Computed values

| crystal | system | functional | mass-weighted lattice relaxation ΔQ between the -1 and -2 charge states [amu^½ Å] | largest atomic displacement between the -1 and -2 charge states [angstrom] |
|---|---|---|---|---|
| 4H-carborundum | Ir_Si defect, Si(h) site, total magnetization 2 μ_B (q = -1) and 3 μ_B (q = -2) | HSE06 | 0.66 | 0.06 |